{"formula": "orthorhombic Ru5PdAl6", "sg": "Immm, orthorhombic", "xc": "DFT (r2SCAN)", "volume [Å³ per atom]": 13}
{"formula": "monoclinic Na2AgP4O12", "sg": "C2/c, monoclinic", "xc": "DFT (r2SCAN)", "volume [Å³ per atom]": 14}
{"formula": "tetragonal Ti6MnCu", "sg": "I4/mmm, tetragonal", "xc": "DFT (r2SCAN)", "volume [Å³ per atom]": 15}
{"formula": "ZnGe2P", "sg": "Pmm2", "xc": "DFT (r2SCAN)", "volume [Å³ per atom]": 21}
{"formula": "monoclinic Pb3Ga2I8", "sg": "C2/m, monoclinic", "xc": "r2SCAN+rVV10", "volume [Å³ per atom]": 43}
{"formula": "hexagonal Ti4CuZnN2", "sg": "P-6m2, hexagonal", "xc": "DFT (r2SCAN)", "volume [Å³ per atom]": 13}
{"formula": "cubic ordered CaIn0.5Ga0.5", "sg": "Fm-3m, cubic", "xc": "DFT (r2SCAN)", "volume [Å³ per atom]": 26}
{"formula": "monoclinic K3Dy2BiTe6", "sg": "C2/m, monoclinic", "xc": "r2SCAN+rVV10", "volume [Å³ per atom]": 35}
{"formula": "Ba10Sb4O3", "sg": "I4/mmm", "xc": "r2SCAN+rVV10", "volume [Å³ per atom]": 33}
{"formula": "monoclinic Sr2GaGe6", "sg": "C2/m, monoclinic", "xc": "DFT (r2SCAN)", "volume [Å³ per atom]": 23}